Computed values

We ran DFT (PBE) on Hf$_2$NbN$_3$ in P$\bar{3}$m1, No. 164 and found that its electronic DOS in a window of about ±0.4 eV centered on the Fermi energy is 0.340 states/eV per atom. When a neutral interstitial H atom in Nb$_2$W$_2$CN$_3$ in Pm, No. 6 (simulation box of 24 atoms) is calculated with r2SCAN meta-GGA, the greatest distance moved by any host atom is 0.056 angstrom. When the WMo$_5$(100) surface in P2/m, No. 10 (5.4 Å thick film) is calculated with PET-OMat-S (machine-learned potential), the specific surface energy is 2.9 J/m2. When In$_5$P$_2$AsSb$_2$ in R3m, No. 160 is calculated with r2SCAN meta-GGA, the E$_f$ is -0.3 eV atom⁻¹. When the WSiC$_2$(11$\bar{2}$0) surface in R3m, No. 160 (6.2 Å thick film) is calculated with DFT (PBEsol), the specific surface energy is 2.2 J/m2. When ordered SnSe$_{0.75}$S$_{1.25}$ in Cm, No. 8 is calculated with PBE+D3(BJ), the mean nearest-neighbour (NN) distance of tin for a coordination number of 6 is 2.635 angstrom. We ran DFT (PBEsol) on neutral antisite In on the P sublattice in ordered In$_{0.75}$Ga$_{0.25}$P in P$\bar{4}$3m, No. 215 (simulation box of 32 atoms) and found that its average outward relaxation of the first-neighbor shell around the defect is 0.168 angstrom and its greatest distance moved by any host atom is 0.213 angstrom. When the (110) surface of AlFe in Pm-3m (6.0 Å film) is calculated with DFT-LDA, the electronic DOS in a window of about ±0.2 eV centered on the Fermi energy is 1.311 states/eV per atom, the spin polarization near the Fermi level is -64.48 % and the maximum local spin moment is 1.523 Bohr magnetons. We ran r2SCAN meta-GGA on the ZrO$_2$(010) surface in Pca2$_1$, No. 29 (10.2 Å thick film) and found that its specific surface energy is 1.9 J/m2. In the lab, ZrO2 (amorphous) shows a mean surface energy of 0.7 J/m² (surface enthalpy, derived from calorimetric data). We ran DFT-LDA on a freestanding sheet of TaSnS$_4$ in P2/m, No. 10 (number of layers: 2) and found that its work function Φ is 5.8 eV. We ran PET-OMAD-S (machine-learned potential) on the Ir$_2$Pd$_2$GeSi(11$\bar{2}$0) surface in P3m1, No. 156 (4.1 Å thick film) and found that its specific surface energy is 1.8 J/m2. When the Si$_2$CGe(110) surface in Pmn2$_1$, No. 31 (9.2 Å thick film) is calculated with revPBE+D3(BJ), the work function Φ is 4.2 eV.